[PW91] BiSI [Pnma], (010) surface, 6.2 Å film: ionization energy = 5.64 eV; vs lab value: BiSI (Pnma): ionisation energy = 6.1 eV (approximate; BiOI contamination observed on sample surface)
[r²SCAN] monoclinic ordered Sn0.5Ge0.5SSe [P2_1/m, No. 11] (remark: doubtful): effective mass of electrons = 0.38 m0
[LDA] monoclinic Sn2HfSSe5 [Cm, No. 8], sheet, N = 2 layers: theoretical Eg = 0.28 eV
[GGA-PBEsol] orthorhombic ordered Sn0.5Si0.5O2 [Pmn2_1, No. 31]: formation energy = -2.12 eV/atom